First-principles data

r2SCAN+U gives the V_Mn^0 defect in Ca33Mn4GeO38 [R3] (manganese chemical potential at its upper limit) a ΔEf of 1.30 eV.

r²SCAN predicts that a (103)-oriented ScWOs surface [Imma] has an E_vac − EF of 3.91 eV.

r²SCAN predicts that ScZr2V3N3 [P4/mmm] has a bulk modulus B of 203 GPa.

HSE predicts that Ag4AuRu3(SO4)8 [P-1] has a computed bandgap of 0.89 eV.

r²SCAN predicts that the (0001) surface of MgHfS2 [P63/mmc] has an E_surf of 1.03 J/m².

r²SCAN gives Ba3Bi2O8 [R-3m] (temperature: 800, phases: crystal) a DFT-MD volume of the crystalline solid at 800 K of 19.08 A^3/atom.

r²SCAN predicts that Sr21Eu2O24 [P2/m] has a D_calc of 5.16 g/cm3, an energy relative to competing phases of 17 meV atom⁻¹ and a cohesive energy (E_coh) of 5.32 eV/atom.

r²SCAN gives a (110)-oriented MnCo2As surface [Fm-3m] an E_surf of 1.59 J/m².

r²SCAN gives HfTi2TaNbC5 [Cm] a shear modulus of 211 GPa and a Young's modulus of 507 GPa.

r²SCAN predicts that iridium monoboride [P63/mmc] has a formation energy of -0.23 eV/atom.

r²SCAN gives a (110)-oriented NbGaAl2 surface [I-4m2] an E_surf of 1.86 J/m².

r²SCAN predicts that the (001) surface of Nd4Ti26N39 [C2/m] has an E_surf of 1.11 J/m².

r²SCAN gives the (221) surface of Fe3Co5 [Cmmm] an E_vac − EF of 4.87 eV.

r²SCAN gives LiAlP2Se6 [P-31c] a mean atomic volume of 24.2 A^3/atom.

HSE06+D3 gives ordered Mg0.25Cd0.5Zn0.25GeN2 [P1] a net magnetic moment μ of 0.00 μB/atom.

HSE predicts that Ba2PI [R-3m] has a net magnetic moment μ of 0.00 μB/atom.